DFT results

Calculations on tetrakis(tert-butoxo)hafnium adsorbed on H-terminated 4H-SiC(0001) (one H per surface Si atom) (1.56 nm² cell) with transition-state theory on HSE06-D3(BJ)//r²SCAN+rVV10 (remark: not checked against measurements; on the hexagonally stacked one of this polytype's two terraces) yield a 150 °C rate constant for desorption as the intact molecule, as log10(k/s⁻¹) of 9.1, a 250 °C rate constant for desorption as the intact molecule, as log10(k/s⁻¹) of 11.0, a 350 °C rate constant for desorption as the intact molecule, as log10(k/s⁻¹) of 12.3 and a 450 °C rate constant for desorption as the intact molecule, as log10(k/s⁻¹) of 13.1.
Calculations on the reaction HfCl4 → HfCl3* + Cl* at a full inhibitor layer of (dimethylamino)trimethylsilane (bound by SiMe3(NMe2) → SiC3H9* + C2H6N*; 1.2 per nm²), less one molecule per cell, on W(110)-(2×1)-O (0.5 ML, threefold hollow sites) (1.70 nm² cell, gas at 10 Pa) with transition-state theory on rev-vdW-DF2//r²SCAN+rVV10 (remark: not checked against measurements; the product can fall back, so it assumes a further step that takes 1 s; with estimated vibrations) yield a log10 of the net rate per site in s⁻¹ at 150 °C, ignoring competing reactions of 0.0, a log10 of the net rate per site in s⁻¹ at 250 °C, ignoring competing reactions of 0.0 and a log10 of the net rate per site in s⁻¹ at 350 °C, ignoring competing reactions of -0.1.
Calculations on H2 adsorbed on TiN(111) whose next N layer is entirely O, with one O in three carrying H, and with the surface product of O-H* + MoOF₄ → O-MoOF₃* + HF (0.93 nm² cell) with r²SCAN+rVV10 yield a shortest H–H distance between the molecule and the surface of 2.03 angstrom and a net Bader charge on the adsorbed molecule of 0.01 e.
With r²SCAN+rVV10, we obtain for the reaction Ge-H* + MoO2Cl2 → Ge-MoO2Cl* + HCl on Si₀.₅Ge₀.₅(100) whose mixed Si-Ge dimers bear OH on Si and H on Ge, on alternating sides of the row (1.22 nm² cell) (remark: this method missed its lab check on barriers; a lower path may exist; a lower, reacted state exists; one random arrangement of the alloy) a reaction barrier from the adsorbed state of 1.16 eV.
Calculations on the reaction [C6H5O]* + Hf(NMe2)4 → NMe2* + [C6H5O]Hf(NMe2)3 (Hf(NMe2)4 = tetrakis(dimethylamido)hafnium) at a full inhibitor layer of phenol (bound by phenol → C6H5O* + H*; 1.7 per nm²) on amorphous Si₃N₄ surface with 4.3 NH₂ nm⁻² and 4.3 NH nm⁻² (1.16 nm² cell, gas at 10 Pa) with transition-state theory on HSE06-D3(BJ)//r²SCAN+rVV10 (remark: not checked against measurements; from a constrained structure, not a true saddle; its edge-sharing tetrahedra may be unusually reactive; one patch of a glass that a learned potential made; the slab has a lower form; with estimated vibrations) yield a common logarithm of the forward reaction rate coefficient (per second, from the adsorbed state) at 250 °C of -8.8.
With rev-vdW-DF2//r²SCAN+rVV10, we obtain for the reaction O-H* + Hf(MeCp)2Me2 → O-Hf(MeCp)2Me* + CH4 (Hf(MeCp)2Me2 = dimethylbis(methylcyclopentadienyl)hafnium) at a full inhibitor layer of acetylacetone (enol) (bound by Hacac + OH* → C5H7O2* + H2O; 3.3 per nm²), less one molecule per cell, on a-HfO₂ slab with 6.7 surface OH per nm² (1.19 nm² cell) (remark: not checked against measurements; a surface atom is drawn up, over an unknown barrier; an unconfirmed saddle; one patch of a glass that a learned potential made) a saddle-point energy relative to the isolated reactants of 1.14 eV, a reaction barrier from the adsorbed state of 1.78 eV and a ΔE_TS = E_TS(with inhibitor) − E_TS(without inhibitor), best site on each surface of 1.43 eV.
Calculations on pentakis(dimethylamido)tantalum adsorbed on a full inhibitor layer of aniline (bound by aniline → C6H6N* + ½ H2; 3.9 per nm²) on clean c-TaN(100), distorted (1.54 nm² cell, gas at 10 Pa) with transition-state theory on rev-vdW-DF2//r²SCAN+rVV10 (remark: not checked against measurements; its electronic state is in doubt; the ideal slab's distortion is peculiar to this cell; with estimated vibrations) yield a log10(equilibrium coverage) of the molecularly adsorbed species at 250 °C, as a fraction of sites and with reactions neglected of -10.9.
Calculations on the reaction CoCp(CO)2 → Co(C5H5)(CO)* + CO* (CoCp(CO)2 = dicarbonyl(cyclopentadienyl)cobalt) on clean Mo(110) surface (1.12 nm² cell) with RPBE//r²SCAN+rVV10 (remark: not checked against measurements) yield an energy change from isolated reactants to adsorbed products, surface annealed of -2.58 eV.